amorphous HfO$_{2}$ with 6.7 OH/nm², trimethylgallium adsorbed on a full inhibitor layer of butanethiol (bound by BuSH + OH* → C4H9S* + H2O; 3.3 per nm²), 1.19 nm² surface unit cell
functional: transition-state theory on r2SCAN+rVV10
remark: not checked against measurements; one patch of a glass that a learned potential made; with estimated vibrations
Arrhenius activation energy of molecular desorption at 250 °C: 0.95 eV
log₁₀ of the Arrhenius prefactor for desorption of the intact molecule, in s⁻¹, at 250 °C: 19.9
150 °C rate constant for desorption as the intact molecule, as log10(k/s⁻¹): 8.6
250 °C rate constant for desorption as the intact molecule, as log10(k/s⁻¹): 10.8
350 °C rate constant for desorption as the intact molecule, as log10(k/s⁻¹): 12.2

bare TiN(100) surface, reaction Ru(EtCp)2 → C14H17Ru* + H* (by C-H scission, on the surface's metal atoms; Ru(EtCp)2 = bis(ethylcyclopentadienyl)ruthenium) at a full inhibitor layer of 2,2,6,6-tetramethyl-3,5-heptanedione (enol) (bound by Hthd → C11H19O2* + ½ H2; 1.7 per nm²), less one molecule per cell,, 1.78 nm² surface unit cell
functional: optB88-vdW//r2SCAN+rVV10
remark: not checked against measurements; other bonds change too
ΔE$_{rxn}$ (separated reactants → adsorbed products): -0.33 eV

(0001)-oriented wurtzite ZnO with a hydroxyl-terminated surface carrying 5.6 bridged OH groups/nm², tetrakis(dimethylamido)hafnium adsorbed on a full inhibitor layer of butanethiol (bound by BuSH + OH* → C4H9S* + H2O; 5.5 per nm²), less one molecule per cell,, 1.44 nm² surface unit cell
functional: rev-vdW-DF2//r2SCAN+rVV10
remark: not checked against measurements; the polar slab has an unscreened field
E$_{ads}$ of the molecule (negative = bound): -0.47 eV

Cu(111) (clean surface), reaction [C8H17O3P]H* + Ru(EtCp)2 → [C8H17O3P]Ru(EtCp)* + EtCpH (Ru(EtCp)2 = bis(ethylcyclopentadienyl)ruthenium) at a full inhibitor layer of octylphosphonic acid (bound by OctPO3H2 → PC8H18O3* + ½ H2; 5.4 per nm²), lateral cell area 1.48 nm², under 10 Pa of gas
functional: transition-state theory on optB88-vdW//r2SCAN+rVV10
remark: not checked against measurements; from a constrained structure, not a true saddle; with estimated vibrations
log10 of the rate constant from the adsorbed state in s⁻¹ at 250 °C: -93.7

disordered RuO2 layer on Ru(0001), with 3.8 OH per nm² (a model of ruthenium's native oxide), carrying the product of MoCl5 → MoCl4* + Cl*, H2 adsorbed, 1.57 nm² surface unit cell
functional: rev-vdW-DF2//r2SCAN+rVV10
remark: not checked against measurements; a structure isn't fully relaxed; its electronic state is in doubt; one patch of a glass that a learned potential made; the precursor's own reaction is doubtful
E$_{ads}$ of the molecule (negative = bound): -0.05 eV

Ru(0001) (clean surface), tricarbonyl(trimethylenemethane)ruthenium adsorbed on a full inhibitor layer of butyl(dimethylamino)dimethylsilane (bound by SiMe2(nBu)(NMe2) → SiC8H20N* + ½ H2; 1.9 per nm²), lateral cell area 1.57 nm², under 10 Pa of gas
functional: transition-state theory on rev-vdW-DF2//r2SCAN+rVV10
remark: not checked against measurements; it binds more strongly between the inhibitors; with estimated vibrations
base-10 logarithm of the equilibrium fractional coverage of the intact adsorbate at 250 °C, without reactions: -12.6

W(110), with half a layer of O in threefold hollows (2×1), reaction HfCl4 → HfCl3* + Cl* at a full inhibitor layer of (dimethylamino)trimethylsilane (bound by SiMe3(NMe2) → SiC3H9* + C2H6N*; 1.2 per nm²), less one molecule per cell,, 1.70 nm² cell, gas at 10 Pa
functional: transition-state theory on optB88-vdW//r2SCAN+rVV10
remark: not checked against measurements; with estimated vibrations
Arrhenius activation energy at 250 °C, relative to the adsorbed state: 0.04 eV
log10 of the rate constant from the adsorbed state in s⁻¹ at 250 °C: 12.7
log10 of the reverse rate constant in s⁻¹ at 250 °C: 13.0
log10 of the gross forward rate per site in s⁻¹ at 250 °C, not corrected for the reverse reaction: 4.1

Pt(111) (clean surface), reaction [C4H7O]* + MoCl5 → Cl* + [C4H7O]MoCl4* at a full inhibitor layer of butanal (bound by butanal → C4H7O* + ½ H2; 5.4 per nm²), 1.67 nm² surface unit cell
functional: optB88-vdW//r2SCAN+rVV10
remark: not checked against measurements; the reference layer relaxed to a lower form
ΔE$_{rxn}$ (separated reactants → adsorbed products): 0.97 eV

Si(100)-(2×1), with one H on each dimer atom, carrying the product of Mo(MeCp)(CO)2(NO) → Mo(MeCp)(CO)(NO)* + CO, reaction MoH(MeCp)(CO)(NO)* + H2 → MoH2(CO)(NO)* + MeCpH, lateral cell area 1.18 nm², under 10 Pa of gas
functional: transition-state theory on rev-vdW-DF2//r2SCAN+rVV10
remark: not checked against measurements; a lower path may exist; other bonds change too
log10 of the reverse rate constant in s⁻¹ at 250 °C: 12.8

CoSi$_{2}$(111) terminating in a Si-Co-Si sandwich layer, without adsorbates, reaction aniline → C6H6N* + H* (by C-H scission), lateral cell area 1.10 nm², under 10 Pa of gas
functional: transition-state theory on r2SCAN+rVV10
remark: this method missed its lab check on sticking probabilities
Arrhenius activation energy at 250 °C, relative to the adsorbed state: 0.67 eV
log10(ν / s⁻¹) of the reaction out of the adsorbed state at 250 °C: 12.2
log10 of the rate constant from the adsorbed state in s⁻¹ at 250 °C: 5.7
log10 of the reverse rate constant in s⁻¹ at 250 °C: 8.4
log10 of the reaction probability at 250 °C: -0.9

Mo(110) (clean surface), reaction MoO2Cl2 → MoO2Cl* + Cl* at a full inhibitor layer of pinacolborane (bound by HBpin → BC6H12O2* + ½ H2; 2.6 per nm²), 1.54 nm² surface unit cell
functional: r2SCAN+rVV10
remark: not checked against measurements; the top may be a constrained point on the way into the layer
E$_{TS}$ − E(separated reactants): 0.06 eV

methylated amorphous SiO2 (a model of SiOCH), with 2.8 Si-CH3 and 1.4 OH per nm², bis(N,N'-diisopropylacetamidinato)manganese adsorbed, 1.45 nm² cell
functional: HSE06-D3(BJ)//r2SCAN+rVV10
remark: not checked against measurements; one patch of a glass that a learned potential made; the slab may have a lower form
E$_{ads}$ of the molecule (negative = bound): -1.23 eV